Calculated properties

compound & symmetry & case & method & remark & result \\
\hline
orthorhombic ZrTa$_2$Ge$_2$Si$_4$ & C222 & - & DFT-HSE06 & doubtful: it includes the strain energy of another functional's geometry & formation energy -0.49 eV/atom \\
tetragonal HfThCl$_8$ & I-4m2 & biaxially strained by +0.5% in the (110) plane & DFT-PBEsol & - & static dielectric constant 12.5 \\
monoclinic GaAl$_3$As$_2$PSb & Pm & - & HISS & - & calculated band gap 1.33 eV \\
LaSi2Sb & P4/mmm & - & PET-OMat-S (machine-learned potential) & - & highest zone-centre vibration of the computed cell 217.9 cm⁻¹ \\